First-principles data

[r2SCAN+rVV10] Ge3Si2Sn (space group Imm2): hole mass (harmonic mean over directions) = 0.118 m_e